DFT results

| crystal | case | method | remark | result |
|---|---|---|---|---|
| F-terminated Si(100)-(2×1) (one F per dimer atom) | etch step (*Si)SnF3 + HF(g) → *SiH + SnF4(g) (HF breaking the last Sn-Si back bond; once the site has reacted with 2 F2; Sn in place of the reacting Si atom), periodic slab with a lateral area of 1.18 nm² | r2SCAN+rVV10 | its k-points omit Γ, so the gap may be too wide; may include the relief of strain in an etched pit | E_HOMO − E_vac of the slab (after the step, any gaseous product desorbed) -6.77 eV; vacuum-aligned lowest unoccupied level of the product slab, free of gaseous products -5.14 eV |
| amorphous SiO₂ with a free OH density of 1.4 nm⁻² | etch step (*O)2SiF2 + HF(g) → (*O)SiF3 + *OH (HF breaking the Si-O back bond, with a neighbouring group of the surface as the proton's relay; once the site has reacted with 1 HF), Si center, neighbors before reaction F (1.58 Å), F (1.58 Å), O (1.59 Å) and O (1.60 Å), scission of the 1.60 Å bond, 1.45 nm² cell | r2SCAN+rVV10 | one patch of a glass that a learned potential made; one site of one small amorphous model; the surface is metastable, as it has a lower form | highest occupied orbital energy of the initial slab on the absolute vacuum scale -8.13 eV; pre-reaction lowest unoccupied energy level of the slab with respect to vacuum -2.26 eV |
| amorphous HfO₂ surface with an OH density of 6.7 nm⁻² | inhibitor layer of pyridine (bound by pyridine → pyridine*), 0.8 molecules per nm² in a 1.19 nm² surface cell | r2SCAN+rVV10 | one patch of a glass that a learned potential made; this layer may not form | HOMO level of the slab relative to vacuum -5.29 eV; conduction band minimum of the slab relative to vacuum -2.08 eV |
| amorphous Si3N4 with 4.3 NH2 and 4.3 NH per nm² | inhibitor layer of ethanol (bound by EtOH → C2H5O* + H*, opening a bond of the surface), 1.16 nm² cell, 0.9 molecules per nm² | r2SCAN+rVV10 | one patch of a glass that a learned potential made; sensitive to the site; the slab has a lower form; this layer may not form | HOMO level of the slab relative to vacuum -4.62 eV; conduction band minimum of the slab relative to vacuum -0.74 eV |